## Hf4BN2 (space group Cmcm)
r2SCAN results
resistivity at 300 K: 47.3 μΩ cm

## TaV2C (space group Cmcm)
r2SCAN results
resistivity at 300 K: 14.3 μΩ cm

## Sc-Pt-In compound ScPt2In2 (space group Pmmn)
r2SCAN results
resistivity at 300 K: 25.4 μΩ cm

## 211 MAX phase Ta2AlC
r2SCAN results
resistivity at 300 K: 13.4 μΩ cm
measured: resistivity 25.6 μΩ cm (ceramic)

## hafnium zirconium carbide Hf2ZrC2 (space group C2/m)
r2SCAN results
resistivity at 300 K: 20.6 μΩ cm

## CuAl2-type Ta2Ni
r2SCAN results
resistivity at 300 K: 39.8 μΩ cm

## Lu6Te2S (space group P21/c)
PBEsol results
resistivity at 300 K: 206.5 μΩ cm

## strontium platinum arsenide Sr2PtAs2 (space group C2/m)
PBEsol results
resistivity at 300 K: 91.6 μΩ cm

## lithium palladium hydride Li2PdH2 (space group I4/mmm)
PBEsol results
resistivity at 300 K: 10.5 μΩ cm

## LiSc3S4 (space group Cmmm)
r2SCAN results
resistivity at 300 K: 30.5 μΩ cm

## titanium germanide Ti2Ge (space group I4/mcm)
r2SCAN results
resistivity at 300 K: 27.7 μΩ cm

## palladium indium arsenide Pd8In2As (space group P4/mmm)
PBEsol results
resistivity at 300 K: 11.8 μΩ cm